DFT results

r2SCAN run on amorphous-phase InGaZnO₄, Ga atom (bonded to 6 O; to 5 O without the defect; 3.42 Å from the defect) at interstitial H (charge -1; as a hydroxyl; nearest metals Ga at 2.3 Å, In at 2.4 Å, Ga at 2.4 Å, Ga at 2.6 Å and In at 3.0 Å) (remark: such values missed their lab check; a learned potential made the glass; metals trap two of the electrons, and in HSE06 such forms are almost never as stable as charge +1; includes a lasting rearrangement of the glass) finished: nuclear quadrupole coupling constant C_Q of ⁷¹Ga = -18.7 MHz, quadrupole asymmetry parameter η = 0.12